Gold-197 Mössbauer spectra of rhombohedral ScAu6Zn8 intermetallic (R-3) was studied in DFT-r2SCAN, where its quadrupole splitting ΔEQ of Au equals -1.55 mm/s, its EFG tensor eigenvalue Vzz for Au equals -14.1 ×10²¹ V/m² and its η of the EFG at Au equals 0.48.

Within DFT-r2SCAN, iridium-193 Mössbauer spectra of hexagonal Y3Ir2PtSn3 intermetallic (P-62m) is found to have a quadrupole splitting ΔEQ of Ir of 6.62 mm/s, an EFG tensor eigenvalue Vzz for Ir of 42.9 ×10²¹ V/m² and a η of the EFG at Ir of 0.00.

The 197Au Mössbauer spectrum of Pd2Au2Zn3 (C2/m) was studied in DFT-r2SCAN, where its quadrupole splitting ΔEQ of Au equals 2.23 mm/s, its EFG tensor eigenvalue Vzz for Au equals 21.0 ×10²¹ V/m² and its η of the EFG at Au equals 0.03.

Within r2SCAN+rVV10, iridium-193 Mössbauer spectra of monoclinic La6Ir2SeS3 (C2/m) is found to have a quadrupole splitting ΔEQ of Ir of -2.40 mm/s, an EFG tensor eigenvalue Vzz for Ir of -14.8 ×10²¹ V/m² and a η of the EFG at Ir of 0.57.

Within DFT-r2SCAN, iridium-193 Mössbauer spectra of orthorhombic tantalum iridium carbide Ta4IrC2 (Cmcm) is found to have a quadrupole splitting ΔEQ of Ir of 4.93 mm/s, an EFG tensor eigenvalue Vzz for Ir of 31.1 ×10²¹ V/m² and a η of the EFG at Ir of 0.41.

Gold-197 Mössbauer spectra of trigonal AcAuAsH (P3m1) was studied in DFT-r2SCAN, where its quadrupole splitting ΔEQ of Au equals -0.91 mm/s, its EFG tensor eigenvalue Vzz for Au equals -8.61 ×10²¹ V/m² and its η of the EFG at Au equals 0.00.

Gold-197 Mössbauer spectra of tetragonal barium gold telluride BaAu2Te2 (I41/amd) was studied in r2SCAN+rVV10, where its quadrupole splitting ΔEQ of Au equals -4.61 mm/s, its EFG tensor eigenvalue Vzz for Au equals -43.3 ×10²¹ V/m² and its η of the EFG at Au equals 0.14.

Within r2SCAN+rVV10, gold-197 Mössbauer spectra of monoclinic cesium gold uranium iodide CsAu2UI8 (C2/m) is found to have a quadrupole splitting ΔEQ of Au of -3.62 mm/s, an EFG tensor eigenvalue Vzz for Au of -34.0 ×10²¹ V/m² and a η of the EFG at Au of 0.13.

Gold-197 Mössbauer spectra of tetragonal strontium platinum gold germanide Sr2Pt3AuGe4 (P-4m2) was studied in DFT-r2SCAN, where its quadrupole splitting ΔEQ of Au equals 0.80 mm/s, its EFG tensor eigenvalue Vzz for Au equals 7.58 ×10²¹ V/m² and its η of the EFG at Au equals 0.00.

Within DFT-r2SCAN, iridium-193 Mössbauer spectra of orthorhombic lanthanum nickel iridium germanide La2NiIrGe4 (Amm2) is found to have a quadrupole splitting ΔEQ of Ir of -0.78 mm/s, an EFG tensor eigenvalue Vzz for Ir of -4.57 ×10²¹ V/m² and a η of the EFG at Ir of 0.83.

Gold-197 Mössbauer spectra of orthorhombic La2NiAu intermetallic (Pmc21) was studied in DFT-r2SCAN, where its quadrupole splitting ΔEQ of Au equals -2.54 mm/s, its EFG tensor eigenvalue Vzz for Au equals -22.2 ×10²¹ V/m² and its η of the EFG at Au equals 0.72.

Iridium-193 Mössbauer spectra of tetragonal calcium titanium iridium silicide CaTiIr2Si (I-4m2) was studied in DFT-r2SCAN, where its quadrupole splitting ΔEQ of Ir equals -5.40 mm/s, its EFG tensor eigenvalue Vzz for Ir equals -32.5 ×10²¹ V/m² and its η of the EFG at Ir equals 0.69.